DFT results

We ran r2SCAN on the (001) surface of Cu2TaPdTe4 [P-42m] and found that its surface energy per unit area is 0.41 J/m^2. We ran HSE06 on Sr₃Gd(BO₃)₃ [R-3] (remark: the magnetic order is undecided) and found that its maximum on-site magnetic moment is 6.89 μ_B, its μ0M is 0.00 T and its energy by which FM order is favored over the best competing order is 0.0 meV per magnetic atom. We ran r2SCAN on Be₂SiO₄ [I-42d] and found that its density is 3.22 g/cm3, its energy above the convex hull of competing phases is 75 meV per atom and its atomization energy per atom is 6.31 eV/atom. Experimentally, Be2SiO4 (phenacite, R-3) has a density of 2.96 g/cm³ (from X-ray cell). We ran r²SCANh on Li₃ZrNbTe₂O₁₂ [P1] and found that its cell volume per atom is 10.9 Å^3/atom.